DFT results

## otherwise H-covered Si(110), band of the Si-H stretch of SiH bonded to three Si (2 modes per cell) at the reacting site after the step Cl* + H* → HCl(g) (at two bonded surface atoms (Si-Cl and Ge-H)), 1.3 nm² cell
r²SCAN+rVV10 results
remark: the product may have lower forms
harmonic band position averaged over modes with intensities as weights: 2141 1/cm
anharmonicity-corrected wavenumber (Morse model): 2061 1/cm
harmonic frequency ω of the deuterated analog (D for H): 1540 1/cm

## α-cristobalite SiO2(101) surface with 4.9 single silanol groups per nm², band of the O-H stretch of weakly hydrogen-bonded OH bonded to Si (one mode per cell) at the reacting site after the step O-H* + SiMe2(NMe2)2 → O-SiMe2(NMe2)* + HNMe2, slab model with a cell area of 1.6 nm²
rev-vdW-DF2 results
remark: such values missed their lab check in r2SCAN+rVV10; the product may have lower forms
wave number (harmonic): 3553 1/cm